| Crystal | Space group | Functional | Remark | Mixing energy relative to In2SbBi and Ga2SbBi in the I-42d structure [meV per atom] |
|---|---|---|---|---|
| InGaSbBi | I212121, orthorhombic | AM05 | doubtful: it includes the strain energy of another functional's geometry | 13.96 |